Relaxed structures from a DFT study of the gas-phase ligand exchange Pt(CH3)F5 + Al(CH3)3 → Pt(CH3)2F4 + Al(CH3)2F

They can include metastable forms and fragments. Learned potentials proposed many of the starting structures.

The products' complex (1 Al, 4 C, 5 F, 12 H and 1 Pt atoms, triplet), relaxed in ωB97X-D3(BJ):
23
pbc="F F F"
Pt 0.961 -0.464 -1.407
C 0.768 -1.93 -2.772
H 1.591 -2.643 -2.645
H -0.215 -2.391 -2.611
H 0.817 -1.418 -3.741
F 0.299 0.826 -2.704
F -1.946 2.11 -0.373
F -0.959 -0.406 -0.84
F 0.739 1.164 0.139
F 2.79 -0.499 -1.741
Al -0.99 1.003 0.416
C -0.446 3.163 1.961
H -0.042 3.67 1.083
H 0.237 2.698 2.674
H -1.482 3.352 2.252
C 1.028 -1.864 0.073
H 0.888 -1.334 1.024
H 2.034 -2.302 -0.005
H 0.246 -2.616 -0.084
C -1.499 0.111 2.069
H -2.271 0.675 2.616
H -0.642 -0.012 2.752
H -1.909 -0.893 1.867
